Crystal, Functional, Remark, Result
film of Au(111) (Fm-3m) on WS2(0001) (P63/mmc), r²SCAN+rVV10, -, shortest distance across 2.98 Å; interface dipole 0.630 eV
F-43m CuI(110) on R-3m RbNdSe2(10-14), r²SCAN+rVV10, -, work of separation 0.492 J/m²; shortest distance across 2.27 Å; interface dipole 1.57 eV
Fm-3m PbF2(111) on Fm-3m Cs2TeCl6(111), r²SCAN+rVV10 with HSE06 band edges, -, valence offset (film less substrate) -0.673 eV; conduction offset (film less substrate) 1.57 eV
film of Pt(110) (Fm-3m) on TlErS2(0001) (R-3m), r²SCAN+rVV10, this method failed a lab check: work of separation, work of separation 1.12 J/m²